Simulation summary

At the SCAN level, Nb$_{2}$Zr$_{2}$TiN$_{5}$ [R$\bar{3}$m] (remark: doubtful: the k-mesh, or the interpolation on it, may be too coarse) shows a density of states within about 0.2 eV of the Fermi level of 0.350 states/eV per atom.
At the DFT (PBEsol) level, WHfO$_{4}$ [Cmmm] (at 8 GPa) shows a density of states within about 0.2 eV of the Fermi level of 0.672 states/eV per atom.